{"compound": "trigonal TaWSSe3", "space_group": "#156", "system": "under biaxial strain of -1.2% in the (11-20) plane", "method": "rVV10", "out-of-plane strain normal to (11-20) [%]": 0.542}
{"compound": "In2SeS", "space_group": "P-6m2", "method": "PET-MAD-S 1.6+D3(BJ) (machine-learned potential)", "lowest Γ-point phonon frequency excluding acoustic modes (imaginary reported as negative) [cm⁻¹]": 19.98}
{"compound": "hexagonal SbTaC2", "space_group": "#186", "method": "LDA", "cell volume per atom [A^3/atom]": 17}
{"compound": "tetragonal Pb2AlNbO6", "space_group": "#123", "system": "under biaxial strain of +1.2% in the (110) plane", "method": "MACE-MPA-0 (machine-learned potential)", "cell volume per atom [A^3/atom]": 13}
{"compound": "NbTi3O8", "space_group": "C2/m", "system": "-1.2% biaxial strain in the (001) plane", "method": "PBE", "remark": "doubtful: the average over energy may be far from the value at the Fermi level itself, and can even change the other way", "density of states N(E) averaged over approximately EF ± 0.4 eV [states/eV per atom]": 0.356}
{"compound": "TaRuIrCo", "space_group": "Pmmm", "method": "MACE-MPA-0 (machine-learned potential)", "formation enthalpy [eV atom⁻¹]": -0.4}
{"compound": "monoclinic Hg10SSe8Te", "space_group": "#8", "method": "HSE06", "remark": "doubtful: the step to a band edge, which was taken from another method's bands, may not hold here", "calculated band gap [eV]": 0.0}
{"compound": "trigonal CSi3", "space_group": "#156", "method": "LDA", "D(EF) [states/eV per atom]": 0.246, "average Fermi velocity [10⁵ m/s]": 5.405}
{"compound": "InAlAsSb", "space_group": "Pmm2", "system": "at 2 GPa", "method": "PBEsol", "cell volume per atom [A^3/atom]": 22}
{"compound": "tetragonal Y2CoSn8", "space_group": "#123", "method": "PBE", "density of states N(E) averaged over approximately EF ± 0.4 eV [states/eV per atom]": 0.544}
{"compound": "hexagonal ordered AlSe0.5S0.5", "space_group": "#187", "system": "under biaxial strain of +3% in the (0001) plane", "method": "r2SCAN+D4", "harmonic mean of the directional hole effective masses [m0]": 0.524}
{"compound": "tetragonal ordered Sc0.5Al0.5N", "space_group": "#123", "system": "at 6 gigapascals", "method": "PBE", "C33 [GPa]": 421.9, "C44 [GPa]": 202.5}
{"compound": "NaCl-type tin(II) sulfide", "method": "r2SCAN+rVV10", "formation enthalpy [eV atom⁻¹]": -0.5, "observed": "SnS (herzenbergite, Pnma): formation enthalpy -24 kcal/mol"}
{"compound": "hexagonal BaAgBi", "space_group": "#194", "system": "at 0.5 gigapascals", "method": "r2SCAN", "lowest Γ-point phonon frequency excluding acoustic modes (imaginary reported as negative) [cm⁻¹]": 37.38}
{"compound": "rhombohedral ScSbSe2Te", "space_group": "#160", "method": "GW (G0W0 from PBE)", "calculated band gap [eV]": 0.8}
{"compound": "rhombohedral LiBiCl6", "space_group": "#148", "system": "[0001] axis strained uniaxially by -1%", "method": "HSE06+D3(BJ)", "calculated band gap [eV]": 1.8}
{"compound": "Cd2Bi2Te5", "space_group": "P-3m1", "method": "LDA", "remark": "doubtful: it includes the strain energy of another functional's geometry", "formation enthalpy [eV atom⁻¹]": -0.1}
{"compound": "monoclinic TaVSi4", "space_group": "#3", "system": "under biaxial strain of +1% in the (100) plane", "method": "LDA", "longest Si bond length in the first coordination shell [Å]": 3.243, "out-of-plane strain normal to (100) [%]": -0.400}
{"compound": "tetragonal ordered In0.5Ga0.5Te", "space_group": "#140", "system": "[001] axis strained uniaxially by +0.8%", "method": "PBEsol", "calculated band gap [eV]": 0.0}
{"compound": "rhombohedral Sb3AsS3", "space_group": "#160", "method": "PBEsol", "theoretical density [g/cm3]": 4.594, "average distance from each atom to its closest neighbor [Å]": 2.335, "cell parameter a [Å]": 10.23, "cell length c [Å]": 6.418, "average Sb-site bond length (3 nearest neighbors) [Å]": 2.750}
{"compound": "ScNb3", "space_group": "P2/m", "system": "-1% uniaxial strain along [100]", "method": "PBEsol", "cell volume per atom [A^3/atom]": 18}
{"compound": "tetragonal Ti2CO2", "space_group": "#119", "system": "[100] axis strained uniaxially by +3%", "method": "PBE", "remark": "without LO-TO splitting", "highest phonon wavenumber at q = 0 (without LO–TO splitting) [cm⁻¹]": 707}
{"compound": "tetragonal Fe6SnGeC2", "space_group": "#123", "method": "PW91", "density of states N(E) averaged over approximately EF ± 0.2 eV [states/eV per atom]": 0.795}
{"compound": "monoclinic HfMo2TiO8", "space_group": "#6", "system": "at 8 gigapascals", "method": "r2SCAN", "cell volume per atom [A^3/atom]": 11}